Computed values

Task: estimate the TASK result for oxygen interstitial near the heterointerface of an amorphous Al2O3 film on amorphous SiO2 (in a-Al2O3, 3.4 Å from interface 1, nearest neighbours 1 O + 1 Si (q = +1) and 2 Si (q = -2)) (remark: one site in one model; the defect moves or rebonds away from this site; its depth differs with its charge; the same calculation in HSE06 missed its lab check).
Answer: (+1/0) charge transition level above the a-Al2O3 VBM 0.28 eV

Q: What does r2SCAN meta-GGA give for an O atom (bonded to 3 In and 1 Ga; 3.53 Å from the defect) at interstitial H (charge +1; as a hydroxyl; nearest metals In at 2.4 Å, Ga at 2.4 Å, Ga at 2.5 Å, In at 2.6 Å and In at 3.8 Å) in non-crystalline In-Ga oxide of metal composition In:Ga = 1:1 (remark: such values missed their lab check; a learned potential made the glass)?
A: The ¹⁷O NMR quadrupolar coupling parameter C_Q is 2.83 MHz and the asymmetry parameter of the nuclear quadrupole interaction is 0.66.

Task: estimate the rev-vdW-DF2 result for the band of the symmetric N-H stretch of weakly hydrogen-bonded NH2 bonded to Ga (4 modes per cell) at the reacting site before the step N-H* + HfCl4 → N-HfCl3* + HCl on GaN(10-10) passivated with one NH2 group on every outermost Ga and one H atom on every outermost N (1.0 nm² per periodic cell).
Answer: intensity-weighted ⟨ν̃_harm⟩ 3282 cm^-1

Task: estimate the LAK on r²SCAN geometries result for an O atom (bonded to 1 In and 3 Zn; 3.47 Å from the defect) at an O vacancy (charge 0; the missing O was bonded to 1 In and 3 Zn; nearest metals Zn at 1.7 Å, Zn at 1.8 Å, In at 2.2 Å, Zn at 2.7 Å and In at 3.0 Å) in non-crystalline In-Zn oxide of metal composition In:Zn = 1:2 (remark: such values missed their lab check; a learned potential made the glass; it may ionize in a larger cell; includes a lasting rearrangement of the glass).
Answer: ¹⁷O NMR quadrupolar coupling parameter C_Q -1.00 MHz